Computed values

Task: estimate the B2GP-PLYP-D3(BJ)//ωB97X-D3(BJ) result for the gas-phase reaction e + C2HCl3 → CHClCCl + Cl⁺ + 2e (parent molecule: trichloroethylene) (remark: this method's mean absolute error is over its lab check's limit).
Answer: thermodynamic threshold (T = 0 K) 16.65 eV

Task: estimate the PBE0-D3(BJ)//ωB97X-D3(BJ) result for the gas-phase ion-pair formation e⁻ + Cu(acac) → Cu⁺ + acac⁻ + e⁻ (acac: acetylacetonato) (remark: not checked against measurements).
Answer: thermodynamic threshold (T = 0 K) 8.54 eV

Q: What does PBE0-D3(BJ)//ωB97X-D3(BJ) give for the gas-phase reaction e + SeHF → SeH + F⁺ + 2e (remark: not checked against measurements)?
A: The thermodynamic threshold (T = 0 K) is 20.63 eV.

Task: estimate the B2GP-PLYP-D3(BJ)//ωB97X-D3(BJ) result for the gas-phase dissociative electron attachment e⁻ + GaMe(SH) → Ga(SH) + CH3⁻ (remark: not checked against measurements).
Answer: thermodynamic threshold (T = 0 K) 1.17 eV

Q: What does r2SCAN-D4//ωB97X-D3(BJ) give for e + TiCl → Ti+ + Cl- + e (ion-pair production, gas phase) (remark: not checked against measurements)?
A: The thermodynamic threshold (T = 0 K) is 7.70 eV.

Task: estimate the PBE0-D3(BJ)//ωB97X-D3(BJ) result for electron ionization of gaseous HfCl(OH) with neutral loss of HfCl to leave OH⁺ and 2 free electrons (remark: not checked against measurements; the spin-orbit correction may lower a closed shell slightly too much).
Answer: thermodynamic threshold (T = 0 K) 18.55 eV

Task: estimate the B2GP-PLYP-D3(BJ)//ωB97X-D3(BJ) result for the gas-phase ion-pair formation e⁻ + Ni(CO)3(OH2) → Ni(CO)2(OH2)⁻ (as loosely held pieces) + CO⁺ + e⁻ (remark: not checked against measurements; the double hybrid and the other functionals disagree; spin-contaminated).
Answer: thermodynamic threshold (T = 0 K) 17.07 eV

Task: estimate the CCSD(T)//ωB97X-D3(BJ) result for the gas-phase electron-impact dissociative ionization e + HCNH → HCN⁺ + H + 2e (parent molecule: iminomethyl radical) (remark: not checked against measurements).
Answer: thermodynamic threshold (T = 0 K) 14.26 eV